At the SCAN level, the Ta-Pd-Pt compound Ta6PdPt [Pm-3, #200] shows a cell volume per atom of 17 A^3/atom.
At the r²SCAN level, neutral V_Sn (9-fold site) in La-Ir-Sn compound LaIr6Sn4 [P-6m2, #187] (supercell size: 33 atoms) shows a DOS near EF (about ±0.4 eV) of 0.602 states/eV per atom.
According to HSE06, neutral O_i in Co5Se8 (cobalt selenide) [I-4m2, #119] (Co-rich limit, 26-atom supercell) (remark: doubtful: it includes the strain energy of another functional's geometry) has an E_f of 0.5 eV.
At the LDA level, a 2D form of InSiTe3 shows an EA of 4.7 eV.
At the PBEsol level, the Ta-Mo compound TaMo [P4/nmm, #129] shows a cell volume per atom of 16 A^3/atom.
According to r²SCAN+D3(BJ)-ATM, MgYPt4Al2 [R-3m] (remark: doubtful: it includes the strain energy of another functional's geometry) has an E_form of -1.1 eV/atom.
At the rVV10 level, Zr2TiMoSe8 [C2/m] (remark: without LO-TO splitting) shows a highest-frequency Γ mode without LO–TO splitting of 265 cm⁻¹.
At the rVV10 level, Nb9Bi2S16 (niobium bismuth sulfide) [C2/m, #12] (distant pair) shows a DOS near EF (about ±0.4 eV) of 0.536 states/eV per atom and an E(pair) − E(isolated defects) of 0.155 eV.